When ordered V₃Sn₀.₅Si₀.₅ (Pm3̄) is calculated with SevenNet-0 (machine-learned potential), the V/N is 14.1 A^3/atom.